{"formula": "monoclinic CsH5P2O6", "sg": "C2/c, #15", "xc": "DFT-r2SCAN", "n(Cs 5p) per atom summed over filled states": 6.0, "occupied Cs 5p band centre relative to the VBM [eV]": -5.28, "n(H 1s) per atom summed over filled states": 0.7, "occupied H 1s band centre relative to the VBM [eV]": -4.73, "n(P 3p) per atom summed over filled states": 1.5, "occupied P 3p band centre relative to the VBM [eV]": -4.87}
{"formula": "tetragonal MgTiZn6 intermetallic", "sg": "P4/mmm, #123", "xc": "DFT-r2SCAN", "avg. Bader charge (Mg) [e]": 1.59, "avg. Bader charge (Ti) [e]": 1.21, "avg. Bader charge (Zn) [e]": -0.47}
{"formula": "trigonal HfP2O6F2", "sg": "P-3m1, #164", "xc": "DFT-HSE06", "calculated band gap Eg [eV]": 6.71}
{"formula": "tetragonal Sc4Zn intermetallic", "sg": "I4/mmm, #139", "xc": "DFT-r2SCAN", "magnetization [T]": 0.28, "spin polarization ratio at the Fermi level [%]": 13}
{"formula": "tetragonal Sc4IrCu3 intermetallic", "sg": "P4/mmm, #123", "case": "193Ir Mössbauer spectroscopy", "xc": "DFT-r2SCAN", "isomer shift at Ir nuclei with respect to a metallic Ir absorber [mm/s]": 2.24}
{"formula": "orthorhombic calcium antimonide Ca4Sb3", "sg": "Pbam, #55", "xc": "r2SCAN+rVV10", "atomic volume [Å^3/atom]": 30.4}
{"formula": "tetragonal hafnium silver germanide HfAgGe", "sg": "I4/mmm, #139", "xc": "DFT-r2SCAN", "real part of the relative permittivity at 633 nm": 3.7, "ε″(633 nm)": 20}
{"formula": "NaNpWO4(SO4)", "sg": "C2", "xc": "r2SCAN shifted to the HSE06 gap", "refractive index at 589 nm at 8° to the c axis": 1.91, "refractive index at 589 nm for light polarized almost perpendicular to the bc plane": 1.92, "nb(589 nm)": 2.00}
{"formula": "cubic YMgAgGa intermetallic", "sg": "F-43m, #216", "xc": "DFT-r2SCAN", "unscreened Drude plasma frequency ħω_p [eV]": 5.32, "energy of the lowest plasmon mode [eV]": 12.70, "αs (opaque sample) [%]": 42, "visible light transmittance of a 10 nm film [%]": 24, "average imaginary part of the interband relative permittivity (800–2500 nm)": 21}
{"formula": "tetragonal CoGeON", "sg": "P4/mmm, #123", "xc": "DFT-r2SCAN", "logarithmic volume derivative of the magnetic moment": 0.43, "K [GPa]": 175}
{"formula": "cubic SrYPt4 intermetallic", "sg": "F-43m, #216", "xc": "DFT-r2SCAN", "volume-normalized absorption cross section of a small nanosphere in water (400–700 nm) [μm²/μm³]": 15, "volume-normalized absorption cross section of a small nanosphere in water (700–1350 nm) [μm²/μm³]": 5.3}
{"formula": "triclinic C6H9N5Pd", "sg": "P-1, #2", "xc": "r2SCAN+rVV10", "average Bader volume of Pd [Å3]": 17.4, "average Bader volume of C [Å3]": 8.8, "average Bader volume of N [Å3]": 16.6, "average Bader volume of H [Å3]": 5.1}
{"formula": "rhombohedral Ca3Rh2Zn intermetallic", "sg": "R-3c, #167", "xc": "DFT-r2SCAN", "R(450 nm) [%]": 46, "R(550 nm) [%]": 50, "R(633 nm) [%]": 51, "R(650 nm) [%]": 51}
{"formula": "hexagonal molybdenum cobalt phosphide MoCoP", "sg": "P-62m, #189", "xc": "DFT-r2SCAN", "average Bader volume of Mo [Å3]": 12.9, "average Bader volume of Co [Å3]": 10.0, "average Bader volume of P [Å3]": 13.0}
{"formula": "tetragonal lanthanum iron cobalt silicide La2FeCoSi2", "sg": "P-4m2, #115", "xc": "DFT-r2SCAN", "site-resolved magnetic moment (Fe) [μB]": 1.26, "site-resolved magnetic moment (Co) [μB]": -0.98}
{"formula": "monoclinic Sr2Mg2Pd intermetallic", "sg": "C2/c, #15", "xc": "DFT-r2SCAN", "C11 [GPa]": 40.6, "C12 [GPa]": 16.9, "C13 [GPa]": 24.4, "C22 [GPa]": 52.5, "C23 [GPa]": 21.3, "C33 [GPa]": 49.8}
{"formula": "rhombohedral CeAgTeS", "sg": "R-3m, #166", "xc": "r2SCAN+rVV10", "site-resolved magnetic moment (Ce) [μB]": 0.99}
{"formula": "LiNp2F8", "sg": "C2/m", "xc": "r2SCAN+U", "avg. Bader charge (Li) [e]": 0.93, "avg. Bader charge (Np) [e]": 2.66, "avg. Bader charge (F) [e]": -0.78}
{"formula": "cubic bismuth cobalt sulfide BiCoS", "sg": "P213, #198", "xc": "DFT-r2SCAN", "heat of formation [eV/atom]": -0.18}
{"formula": "tetragonal bismuth scandium sulfide BiSc8S4", "sg": "I4/m, #87", "xc": "DFT-r2SCAN", "B0 [GPa]": 81}
{"formula": "rhombohedral LaMgPt2 intermetallic", "sg": "R-3m, #166", "xc": "DFT-r2SCAN", "nearest-neighbour bond length d(Mg–Pt) [Å]": 2.68, "nearest-neighbour bond length d(La–Pt) [Å]": 3.14}
{"formula": "trigonal strontium vanadium oxide Sr4V2O9", "sg": "P-3c1, #165", "xc": "r2SCAN shifted to the HSE06 gap", "no(589 nm)": 2.20, "refractive index n in the crystallographic c direction at λ = 589 nm": 2.12}
{"formula": "C7H12O6", "sg": "P21", "xc": "r2SCAN+rVV10", "nearest-neighbour bond length d(H–O) [Å]": 0.98, "nearest-neighbour bond length d(C–H) [Å]": 1.09, "nearest-neighbour bond length d(C–O) [Å]": 1.21}
{"formula": "monoclinic Ta2Rh2Pt intermetallic", "sg": "C2/m, #12", "xc": "DFT-r2SCAN", "n(Ta 5d) per atom summed over filled states": 3.9, "barycentre of the filled part of the Ta 5d band referenced to the Fermi energy [eV]": -3.00, "n(Rh 4d) per atom summed over filled states": 8.2, "barycentre of the filled part of the Rh 4d band referenced to the Fermi energy [eV]": -3.03, "n(Pt 5d) per atom summed over filled states": 8.8, "barycentre of the filled part of the Pt 5d band referenced to the Fermi energy [eV]": -4.28}
{"formula": "Zn2Mo3O8", "sg": "P63mc", "xc": "r2SCAN+U", "distance to the convex hull [meV per atom]": 94, "ρ [g/cm³]": 6.35}
{"formula": "monoclinic C6H5BF2O2", "sg": "P21/c, #14", "xc": "DFT-HSE06", "calculated smallest valence-to-conduction band separation at the same k-point [eV]": 4.58, "calculated band gap including spin-orbit coupling [eV]": 4.58}
{"formula": "rhombohedral rubidium indium iodide RbInI4", "sg": "R3c, #161", "xc": "r2SCAN+rVV10", "C11 [GPa]": 13.4, "C12 [GPa]": 7.2, "C13 [GPa]": 6.3, "C33 [GPa]": 14.7, "C44 [GPa]": 3.0, "C14 [GPa]": 2.6}
{"formula": "rhombohedral nickel protactinium oxide Ni3PaO6", "sg": "R3, #146", "xc": "DFT-HSE06", "calculated band gap Eg [eV]": 1.49}
{"formula": "monoclinic Co2Ni2Pt3 intermetallic", "sg": "C2/m, #12", "xc": "DFT-r2SCAN", "site-resolved magnetic moment (Co) [μB]": 2.15, "site-resolved magnetic moment (Ni) [μB]": 0.87}
{"formula": "LaMg8", "sg": "I4/mmm", "xc": "DFT-r2SCAN", "calculated band gap Eg [eV]": 0.00}
{"formula": "C17H17N3O3", "sg": "P-1", "xc": "r2SCAN+rVV10", "distance to the convex hull [meV per atom]": 210, "cohesive energy of the solid [eV/atom]": 5.00, "ρ [g/cm³]": 1.47}
{"formula": "trigonal rubidium plutonium bromide RbPu2Br6", "sg": "P-31m, #162", "xc": "r2SCAN+rVV10", "magnitude of ms(Pu) with SOC [μB]": 5.01}